amorphous SiO$_2$ with 4.1 OH/nm², bis(cyclopentadienyl)dihydridomolybdenum adsorbed on a full inhibitor layer of (dimethylamino)trimethylsilane (bound by SiMe3(NMe2) + H* → SiC3H9* + C2H7N; 2.8 per nm²), 1.45 nm² cell | transition-state theory on r²SCAN+rVV10 (remark: not checked against measurements; one patch of a glass that a learned potential made; the slab has a lower form; with estimated vibrations) | k$_B$ T² d ln k$_{des}$/dT for molecular desorption at 250 °C: 0.48 eV | lg(A/s⁻¹) for desorption of the undissociated molecule, T = 250 °C: 17.0 | log10 of the molecular desorption rate constant in s⁻¹ at 150 °C: 11.3 | log10 of the molecular desorption rate constant in s⁻¹ at 250 °C: 12.4
amorphous Si$_3$N$_4$ film surface with NH$_2$ and NH site densities of 4.3 and 4.3 nm⁻², respectively, methoxytrimethylsilane adsorbed, 1.16 nm² cell | transition-state theory on optB88-vdW//r²SCAN+rVV10 (remark: not checked against measurements; one patch of a glass that a learned potential made; the slab has a lower form) | k$_B$ T² d ln k$_{des}$/dT for molecular desorption at 250 °C: 0.72 eV | log10 of the molecular desorption rate constant in s⁻¹ at 150 °C: 8.8 | log10 of the molecular desorption rate constant in s⁻¹ at 250 °C: 10.4 | log10 of the molecular desorption rate constant in s⁻¹ at 350 °C: 11.5 | log10 of the molecular desorption rate constant in s⁻¹ at 450 °C: 12.3
bare W(110) slab, MoCl5 adsorbed on a full inhibitor layer of butyltrihydroxysilane (bound by Si(nBu)(OH)3 → SiC4H11O3* + ½ H2; 5.4 per nm²), less one molecule per cell,, 1.48 nm² cell | transition-state theory on optB88-vdW//r²SCAN+rVV10 (remark: not checked against measurements; each molecule is taken to wait as the bound ion; the adsorbed precursor is ionized, so this holds only at about one per cell; the reference layer relaxed to a lower form; with estimated vibrations) | k$_B$ T² d ln k$_{des}$/dT for molecular desorption at 400 °C: 2.33 eV | log10 of the molecular desorption rate constant in s⁻¹ at 250 °C: -5.7 | log10 of the molecular desorption rate constant in s⁻¹ at 400 °C: -0.6 | log10 of the molecular desorption rate constant in s⁻¹ at 550 °C: 2.5